First-principles data

MgHg7Te8 (I-42m), on the lattice of MgCd7Te8 by vdW-DF -> calculated band gap 0.0 eV